1. trigonal Ga3Al3P2Sb4 (No. 156): DFT-r2SCAN ΔEf -0.26 eV/atom
2. monoclinic HgBiSbF8 (No. 8): DFT-PBEsol ΔEf -2.08 eV/atom
3. tetragonal FeMn2Pt (No. 123): DFT-PBEsol (remark: doubtful) ΔEf -0.10 eV/atom
4. hexagonal Sc3Cu3SiGe2 (No. 189): r2SCAN+D3(BJ) ΔEf -0.75 eV/atom
5. rhombohedral SnCd3S2Se2 (No. 160): AM05 (remark: doubtful: it includes the strain energy of another functional's geometry) ΔEf -0.44 eV/atom
6. NaAlPH (P63mc): optPBE-vdW ΔEf -0.57 eV/atom
7. orthorhombic ordered SrPdSb0.75As0.25 (No. 44): PET-OMAD-S (machine-learned potential) ΔEf -0.90 eV/atom
8. tetragonal Mg4RhCu (No. 97): DFT-HSE06 ΔEf -0.35 eV/atom